Q: What does HSE give for Co3Al in I4/mmm?
A: The net spin moment is 1.30 μ_B/atom.

Q: What does r²SCAN give for GaAl₄Sb₅ in I4̄m2, No. 119?
A: The cell volume per atom is 29.4 Å³ per atom.

Task: estimate the mBEEF result for Ca₂ClFAt₂ in P4̄m2, No. 115 (remark: doubtful: it includes the strain energy of another functional's geometry).
Answer: excess enthalpy over a mechanical mixture of P4/nmm CaFAt and P4/nmm CaClAt 87.27 meV atom⁻¹

Task: estimate the PBEsol+D3 result for Cs₂MgPbS₄ in I4̄2m, No. 121.
Answer: directionally averaged hole effective mass (harmonic mean) 0.666 mₑ, VRH shear modulus G 13.31 GPa, E_VRH 34.03 GPa, elastic modulus C11 47.68 GPa and elastic modulus C12 10.14 GPa

Q: What does mTASK give for K₂FeGeTe₄ in I4̄2m, No. 121?
A: The highest spin moment of any atom is 3.634 Bohr magnetons.

Q: What does GGA-PBEsol give for Ti₂Rh₂SbAs in P4̄m2, No. 115 (remark: doubtful)?
A: The ε(0) is 27.1.

Q: What does PET-OMAD-S (machine-learned potential) give for TiRh₂ in Cmmm, No. 65 (remark: without LO-TO splitting)?
A: The ω_max(Γ) is 280 cm⁻¹.

Task: estimate the GAM result for Ag₄TiTe₄ in I4̄2m, No. 121.
Answer: lowest optical phonon frequency at Γ (imaginary shown as negative) 27.37 cm⁻¹

Task: estimate the AM05 result for Ca₂SF₂ in P3̄m1, No. 164 (+3% [0001]/[11̄00] shear strain).
Answer: computed direct gap Eg,dir 3.883 eV

Task: estimate the rSCAN result for Sc₃As₂S in Immm, No. 71 (remark: doubtful: the average over energy may be far from the value at the Fermi level itself, and can even change the other way).
Answer: density of states within about 0.2 eV of the Fermi energy 0.293 states/eV per atom

Q: What does HSE give for Ba₂CuIn in Fm3̄m, No. 225?
A: The formation energy per atom is -0.14 eV/atom.

Q: What does HSE give for Sc2InAuO6 in P-1 (remark: doubtful: it includes the strain energy of another functional's geometry)?
A: The excess enthalpy over a mechanical mixture of P1̄ Sc₃AuO₆ and P1̄ In₃AuO₆ is 0.717 meV atom⁻¹.

Task: estimate the PET-OMAD-S (machine-learned potential) result for InGaAlAs₃ in Cm, No. 8.
Answer: cell volume per atom 24.5 Å³ per atom

Task: estimate the PET-OMat-S (machine-learned potential) result for SrPdAg₄ in P6̄m2, No. 187 (remark: without LO-TO splitting).
Answer: ω_max(Γ) 195 cm⁻¹

Task: estimate the GGA-PBEsol result for MgGeN2 in R-3m.
Answer: elastic modulus C13 53.99 GPa, elastic modulus C33 432.5 GPa, elastic modulus C44 130.7 GPa, Poisson's ratio (Voigt–Reuss–Hill average) 0.193, polycrystalline longitudinal elastic wave velocity vl 8.556 km s⁻¹ and polycrystalline transverse sound velocity 5.275 km s⁻¹

Task: estimate the PBEsol+D3 result for Sr₄BiTe₂Br in I4/mmm, No. 139 (remark: without LO-TO splitting).
Answer: ω_max(Γ) 142 cm⁻¹

Q: What does r²SCAN give for Al₃N₂Sb in P3m1, No. 156?
A: The cell volume per atom is 15.7 Å³ per atom.

Task: estimate the r²SCAN result for KAuS in Cmcm.
Answer: VRH shear modulus G 8.48 GPa, E_VRH 22.08 GPa, Poisson's ratio (Voigt–Reuss–Hill average) 0.302, polycrystalline longitudinal elastic wave velocity vl 2.358 km s⁻¹ and polycrystalline transverse sound velocity 1.255 km s⁻¹

Task: estimate the GGA-PBEsol result for Sc₃In₃YN₇ in R3m, No. 160.
Answer: bulk modulus B 191 GPa

Task: estimate the GGA-PBEsol result for K₂HgSe in Fm3̄m, No. 225.
Answer: cell volume per atom 29.9 Å³ per atom

Q: What does r²SCAN give for Sc3N2 in P-3m1?
A: The a-axis lattice constant is 3.211 Å, the cell length c is 7.921 Å, the mass per unit volume is 3.824 g cm⁻³ and the average nearest-neighbor distance is 2.198 Å.

Task: estimate the HSE result for ZnCd₃Te₄ in I4̄2m, No. 121.
Answer: computed band gap 1.64 eV

Task: estimate the r²SCAN result for Zn6S3Se2Te in R3m.
Answer: cell volume per atom 22.0 Å³ per atom

Task: estimate the GW (G0W0@r²SCAN) result for In₂AlGaAs₂Sb₂ in Pm, No. 6.
Answer: computed direct gap Eg,dir 0.614 eV